{"formula": "tetragonal Pb₅GeSe₃S₃", "sg": "P4/mmm, tetragonal", "xc": "HSE06 hybrid DFT", "formation energy [eV/atom]": -0.47}
{"formula": "Pb2ZnO2Cl2", "sg": "C2/m", "xc": "r2SCAN meta-GGA", "remark": "doubtful: it includes the strain energy of another functional's geometry", "formation energy [eV/atom]": -1.49}